Simulation summary

AuAg (P-6m2), (11-20) surface, 8.6 Å film
functional: WC
remark: doubtful: it includes the strain energy of another functional's geometry
surface energy: 1.33 J/m2

MgSc3In2, (110)-oriented slab, ca. 8 Å thick
functional: HSEsol
calculated band gap: 0.00 eV

Hf6C3N2O (P-1)
functional: DFT (r2SCAN)
lattice constant a: 3.238 Å
lattice constant b: 6.503 Å
lattice constant c: 7.268 Å

In3PAs2 (I-4m2), (100) slab, thickness t = 8.5 Å
functional: DFT (r2SCAN)
electron affinity: 3.96 eV

Na (Im-3m), (111) slab, thickness t = 9.6 Å
functional: DFT (r2SCAN)
density of states within about 0.2 eV of the Fermi level: 0.529 states/eV per atom

LuBiO4 (C2/c), neutral Lu vacancy, 24-atom cell
functional: DFT (LDA)
net spin moment of the cell: 3 μB
largest spin moment on one atom: 0.577 μB

SnSi6C (Cm), (010) slab, thickness t = 9.1 Å
functional: DFT (PBEsol)
surface energy: 1.02 J/m2

Ag4SSe (P4mm), Hg substituting for Ag, 1 in 16
functional: DFT (PBEsol)
remark: doubtful: the moment doesn't fit the electron count, so bands are partly filled on this k-mesh
net spin moment of the cell: 0.599 μB
largest spin moment on one atom: 0.093 μB

Hf2TaSSe5, Bi-on-Ta substitution in a sheet, substitution level 1/5
functional: DFT (r2SCAN)
remark: doubtful
substitution energy: 1.60 eV

La2Rh3Ge (P63/mmc)
functional: DFT (r2SCAN)
lattice constant a: 5.680 Å
lattice constant c: 8.168 Å

AgInSeTe (Cc), (010) slab, thickness t = 13.3 Å
functional: DFT (PBEsol)
surface energy: 0.29 J/m2

SrCaCu2P2 (P-3m1), (11-20) surface, 4.0 Å film
functional: N12
electron affinity: 2.21 eV